First-principles data

r²SCAN+rVV10 predicts that monoclinic PaRb2Se4Sr (P2/m) has a magnitude of the Pa spin magnetic moment with spin-orbit coupling of 0.90 Bohr magnetons.

DFT (r2SCAN) predicts that LaSc2Pd4Zn (R-3m) has an electronic density of states at the Fermi level N(EF) of 0.64 per eV per atom.

r²SCAN+rVV10 shifted to the HSE06 gap predicts that Tl3TeF (Pm-3m) has an optical absorption coefficient for vertical transitions at a wavelength of 589 nm of 53 per μm and an ideal solar cell efficiency η (thickness L = 0.5 μm, direct absorption) of 5.1 %.

DFT (r2SCAN) gives orthorhombic AuRhSr2 (Amm2) a Drude plasma energy ħΩ_p of 1.57 eV, a Fermi velocity vF (rms) of 3.24 ×10⁵ m/s, a resistivity–mean free path product (ρλ) of 72.8 ×10⁻¹⁶ Ω m², a lowest Drude plasma frequency of 1.31 eV, a largest principal plasma frequency of 1.84 eV and a resistivity–mean free path product along the best axis of 49.5 ×10⁻¹⁶ Ω m².